vacancy on the Si site near the SiO2-on-4H-SiC(11-20) interface, interface 1, site 0.7 Å inside 4H-SiC, with 3 C and 1 O nearest neighbours bonded by HSE06 (remark: one site in one model; the defect moves or rebonds away from this site; includes a wider rearrangement of the stack; this method missed its lab check) => ε_vert(+2 → +1) − E_VBM of 4H-SiC 1.99 eV, reorganization energy in the final charge state, q = +2 → +1 0.56 eV, ε_vert(+1 → +2) − E_VBM of 4H-SiC 0.87 eV, reorganization energy in the final charge state, q = +1 → +2 0.57 eV, configuration coordinate displacement ΔQ for the +2/+1 transition 1.0 amu^½ Å